CN adsorbed on Al/Cu-terminated θ-CuAl2(101) / rev-vdW-DF2 / shortest interfacial C–Cu bond, adsorbate C to surface Cu: 1.90 angstrom / shortest interfacial C–Al bond, adsorbate C to surface Al: 2.31 angstrom / shortest interfacial N–Al bond, adsorbate N to surface Al: 1.97 angstrom / C-N bond length of the adsorbed species: 1.19 angstrom
CHCHC adsorbed on Al/Cu-terminated η2-CuAl(001) (axes b < c < a) / rev-vdW-DF2 / shortest interfacial C–Cu bond, adsorbate C to surface Cu: 1.97 angstrom / shortest interfacial C–Al bond, adsorbate C to surface Al: 1.95 angstrom / maximum C–C bond distance in the adsorbate: 1.47 angstrom / C-H bond length of the adsorbed species: 1.10 angstrom
CF2 on clean Cu(110), coverage 0.93 per nm², intact / vdW-DF2 / closest bonding distance of adsorbate C to surface Cu: 2.04 angstrom